Computed values

formula, case, theory, remark, result
clean TiN(100), "bis(ethylbenzene)molybdenum adsorbed on a full inhibitor layer of acetic acid (bound by AcOH → C2H3O2* + ½ H2; 5.6 per nm²), less one molecule per cell,, 1.78 nm² surface unit cell", transition-state theory on optB88-vdW//r²SCAN+rVV10, not checked against measurements; with estimated vibrations, Arrhenius parameter Ea of molecular desorption at 250 °C 1.17 eV; base-10 logarithm of the rate constant for desorption of the intact molecule in s⁻¹ at 150 °C 4.5; base-10 logarithm of the rate constant for desorption of the intact molecule in s⁻¹ at 250 °C 7.2; base-10 logarithm of the rate constant for desorption of the intact molecule in s⁻¹ at 350 °C 8.9
"methyl-terminated amorphous SiO2 with residual OH (2.8 Si-CH3 and 1.4 OH per nm²), a model of SiOCH", "(1-ethyl-1,4-cyclohexadiene)(ethylbenzene)ruthenium adsorbed on a full inhibitor layer of (dimethylamino)trimethylsilane (bound by SiMe3(NMe2) + H* → SiC3H9* + C2H7N; 0.7 per nm²), 1.45 nm² surface unit cell", transition-state theory on r²SCAN+rVV10, not checked against measurements; crowded by its periodic images; one patch of a glass that a learned potential made; the slab may have a lower form; with estimated vibrations, Arrhenius parameter Ea of molecular desorption at 250 °C 0.68 eV; log10 of the prefactor of molecular desorption in s⁻¹ at 250 °C 19.1; base-10 logarithm of the rate constant for desorption of the intact molecule in s⁻¹ at 150 °C 11.0; base-10 logarithm of the rate constant for desorption of the intact molecule in s⁻¹ at 250 °C 12.5